intermetallic TaMo5 [P-3m1] was studied in r2SCAN+D3(BJ)-ATM+SOC, where its N(E) within ~0.2 eV of EF equals 0.497 states/eV per atom.